- vanadium gallium oxide (V3GaO8) (Cm, #8): r2SCANh largest spin moment on one atom 0.784 μB
- KAsF6 (R-3), +3% uniaxial strain along [0001], other dimensions held: DFT (LDA) energy relative to the unstrained cell 2.424 meV/atom, uniaxial stress, positive in tension 1.896 GPa
- VMoSi3Ge (Cm, #8): DFT-r2SCAN volume 13.4 Å³/atom
- K2HgSiSe4 (I-42m), +1.2% uniaxial strain along [001]: mBJ calculated band gap 2.54 eV
- chromium iridium selenide (CrIrSe) (Cmcm, #63), on the lattice of CrIrTe: rVV10 calculated band gap 0.00 eV
- molybdenum carbide (Mo4C3) (I4/mmm, #139): rev-vdW-DF2 density of states within about 0.2 eV of the Fermi level 0.476 states/eV per atom
- lanthanum molybdenum nitride (LaMoN3) (Pmc21, #26): r2SCAN-L volume 13.8 Å³/atom
- intermetallic LuScIn (P4/nmm, #129), on the lattice of LaScIn: DFT-PBEsol resistivity times mean free path, ρλ (along c) 16.25 10⁻¹⁶ Ω m²
- barium palladium oxide (BaPd4O8) (R-3m, #166), on the lattice of BaNi4O8: PBEsol+DMFT mass enhancement of the quasiparticles 1.963
- LaV2Si2C (P4/mmm): PET-OMAD-S (machine-learned potential) volume 15.0 Å³/atom
- hafnium tin zirconium selenide (Hf2SnZrSe8) (P3m1, #156): r2SCAN+rVV10 hole mass (harmonic mean over directions) 0.299 m_e
- calcium zirconium lead oxide (CaZrPbO5) (P-1, #2): DFT (LDA) electron effective mass 0.44 m_e
- MoN2F4 (P-1, #2), -1.6% uniaxial strain along [100]: r2SCAN+rVV10 volume 15.6 Å³/atom
- intermetallic LaScZn2 (Fm-3m, #225): TPSS volume 22.4 Å³/atom
- K2SF6 (Fm-3m, #225): HLE17 electron effective mass 2.26 m_e
- NaLa2RuO6 (C2/m): DFT-PBEsol (remark: not the ground state) transverse speed of sound in a polycrystal 2.132 km/s, elastic Debye temperature 304.0 K